{"compound": "ZrO2(-111) (monoclinic, hydroxylated, bridging OH at 4.5 nm⁻²)", "system": "adsorbed product of the step O-H* + O-Zr(NMe2)3* → (O)2Zr(NMe2)2* + HNMe2 (earlier: Zr(NMe2)4 binds at O-H and loses NMe2 as HNMe2), coverage 0.75 per nm²", "method": "r2SCAN on r2SCAN+rVV10 geometries", "remark": "the product may have lower forms", "shift of the vacuum level by the adsorbate (relative to the adsorbate-free surface) [eV]": -0.09}
{"compound": "bare GaN(10-10)", "system": "intact adsorbed HNMe2, coverage 1.01 per nm²", "method": "r2SCAN on r2SCAN+rVV10 geometries", "shift of the vacuum level by the adsorbate (relative to the adsorbate-free surface) [eV]": -1.03}
{"compound": "hydroxylated wurtzite ZnO(0001) with a bridging OH density of 5.6 × 10¹⁴ cm⁻²", "system": "intact adsorbed CO2, coverage 0.92 per nm²", "method": "r2SCAN on r2SCAN+rVV10 geometries", "remark": "the slab has an unscreened polarization field; a bond of the surface opens", "shift of the vacuum level by the adsorbate (relative to the adsorbate-free surface) [eV]": 1.45}
{"compound": "hydroxylated monoclinic HfO2(-111) surface (2.3 terminal OH/nm², 2.3 bridging OH/nm²)", "system": "adsorbed product of the step O-H* + GaEt3 → O-GaEt2* + C2H6, coverage 0.76 per nm²", "method": "r2SCAN on r2SCAN+rVV10 geometries", "remark": "the product may have lower forms", "shift of the vacuum level by the adsorbate (relative to the adsorbate-free surface) [eV]": -0.18}
{"compound": "clean (110) surface of GaAs", "system": "adsorbed product of the step MeOH → OMe* + H* (MeOH dissociates at a bond to H), coverage 0.74 per nm²", "method": "r2SCAN on r2SCAN+rVV10 geometries", "remark": "the product may have lower forms", "shift of the vacuum level by the adsorbate (relative to the adsorbate-free surface) [eV]": -0.12}
{"compound": "α-cristobalite SiO2(101) with 4.9 single silanols per nm²", "system": "intact adsorbed InI3, coverage 0.61 per nm²", "method": "r2SCAN on r2SCAN+rVV10 geometries", "shift of the vacuum level by the adsorbate (relative to the adsorbate-free surface) [eV]": 0.28}
{"compound": "bare AlN(10-10)", "system": "intact adsorbed N2H4, coverage 1.08 per nm²", "method": "r2SCAN on r2SCAN+rVV10 geometries", "shift of the vacuum level by the adsorbate (relative to the adsorbate-free surface) [eV]": -1.37}
{"compound": "β-Si3N4(0001) (6.0 NH2/nm², 6.0 NH/nm²)", "system": "adsorbed product of the step N-H* + Sb(OEt)3 → N-Sb(OEt)2* + EtOH, coverage 0.67 per nm²", "method": "r2SCAN on r2SCAN+rVV10 geometries", "remark": "the product may have lower forms", "shift of the vacuum level by the adsorbate (relative to the adsorbate-free surface) [eV]": 0.26}